Compound & System & Theory & Remark & Distance from the Mn solute to the nearest Ir atom [Å] & Distance from the Mn solute to the nearest Ta atom [Å] & Distance from the Mn solute to the nearest Al atom [Å] & net atomic charge of the Mn solute (Bader) [e] & Hirshfeld spin moment of the Mn solute [μ_B] & Volume of the Voronoi polyhedron around the Mn solute [Å³] \\
\hline
Mn substituting for Al at the coincidence interface of IrAl(110) with Ta-terminated WC-type TaN(0001) & most stable site, one solute atom per 1.14 nm², matched at 9:16 surface cells, rotated by 5.9°, TaN strained by -0.4% and -4.2% & DFT-r2SCAN & an idealized interface, with no sites tried inside the TaN & 2.57 & 2.68 & 2.93 & 0.74 & 3.62 & 14.7 \\